Computed values

* WMoN2 in P-3m1: PBEsol elastic stiffness constant C13 245.0 GPa, elastic stiffness constant C33 824.0 GPa, elastic stiffness constant C44 301.5 GPa
* ZnSiN2 in R3m: PBE elastic stiffness constant C13 82.54 GPa, elastic stiffness constant C33 344.3 GPa, elastic stiffness constant C44 75.52 GPa
* FeCoTe2 in P-4m2: LDA elastic stiffness constant C13 29.64 GPa, elastic stiffness constant C33 65.98 GPa, elastic stiffness constant C44 21.86 GPa, Voigt-Reuss-Hill Poisson ratio ν_VRH 0.258
* Mg4ZnO5 in I4/mmm: PBEsol elastic stiffness constant C13 104.9 GPa, elastic stiffness constant C33 291.0 GPa, elastic stiffness constant C44 129.8 GPa
* ScInSe3 in P3m1: PBE+D3(BJ) elastic stiffness constant C13 19.19 GPa, elastic stiffness constant C33 51.64 GPa, elastic stiffness constant C44 11.52 GPa
* HfZrCN in P3m1: PBE elastic stiffness constant C13 94.70 GPa, elastic stiffness constant C33 528.0 GPa, elastic stiffness constant C44 111.1 GPa, Voigt-Reuss-Hill Poisson ratio ν_VRH 0.245, longitudinal sound velocity vl (polycrystalline) 6.569 km/s, transverse acoustic velocity vT in polycrystalline form 3.816 km/s
* MgCd2ZnS4 in P3m1: PBEsol elastic stiffness constant C13 45.04 GPa, elastic stiffness constant C33 107.1 GPa, elastic stiffness constant C44 16.74 GPa, Voigt-Reuss-Hill Poisson ratio ν_VRH 0.358, longitudinal sound velocity vl (polycrystalline) 4.696 km/s, transverse acoustic velocity vT in polycrystalline form 2.207 km/s
* Ru2PtNi in P4mm: PBE elastic stiffness constant C13 186.8 GPa, elastic stiffness constant C33 359.9 GPa, elastic stiffness constant C44 152.2 GPa, Voigt-Reuss-Hill Poisson ratio ν_VRH 0.273, longitudinal sound velocity vl (polycrystalline) 5.617 km/s, transverse acoustic velocity vT in polycrystalline form 3.140 km/s
* WGeSi in I4mm: PBEsol elastic stiffness constant C13 103.2 GPa, elastic stiffness constant C33 458.5 GPa, elastic stiffness constant C44 177.8 GPa
* Ga3ScAl2N6 in P31m: PBE elastic stiffness constant C13 97.56 GPa, elastic stiffness constant C33 289.6 GPa, elastic stiffness constant C44 84.77 GPa, Voigt-Reuss-Hill Poisson ratio ν_VRH 0.276
* LiCuS in P42/mmc: r2SCAN elastic stiffness constant C13 52.07 GPa, elastic stiffness constant C33 114.9 GPa, elastic stiffness constant C44 44.88 GPa
* MnNi3Al4 in P4/mmm: PBEsol elastic stiffness constant C13 139.0 GPa, elastic stiffness constant C33 192.3 GPa, elastic stiffness constant C44 133.1 GPa, largest local magnetic moment (spin contribution) 2.035 μB, Voigt-Reuss-Hill Poisson ratio ν_VRH 0.281